Simulation summary

low-density non-crystalline InGaZnO₄ (mass density 5.53 g/cm³), O atom (bonded to 3 In and 1 Ga; 3.03 Å from the defect) at an O vacancy (charge 0; the missing O was bonded to 4 In; nearest metals In at 2.0 Å, In at 2.1 Å, In at 2.5 Å, In at 2.5 Å and Ga at 3.5 Å) by r2SCAN (remark: not checked against measurements; a learned potential made the glass; with the core hole its sign may differ) => initial-state ΔBE(O 1s) vs. the O mean in the defect-free film -0.12 eV, initial-state O 1s core-level binding energy shift relative to the same atom in the defect-free structure 0.04 eV